Calculated properties

A (100)-oriented surface of GaAl4P2As3 (space group Imm2, #44) (4.0 Å film) was studied in PBEsol, where its surface energy σ equals 0.7 J m-2.
Within HSE06, a (11-20)-oriented surface of HfPdNiAl (space group P-6m2, #187) (10.4 Å film) (remark: doubtful: it includes the strain energy of another functional's geometry) is found to have a surface energy σ of 2.0 J m-2.
Within PBEsol, a (11-20)-oriented surface of CaMg5As4 (space group P-3m1, #164) (6.4 Å film) is found to have a surface energy σ of 0.9 J m-2.
A (110)-oriented surface of MgScZrIr (space group F-43m, #216) (18.8 Å film) was studied in PBEsol (remark: doubtful: the cells may differ in a second way, such as a distortion that only some of them made, so their differences needn't come from the stated change), where its surface energy σ equals 1.0 J m-2.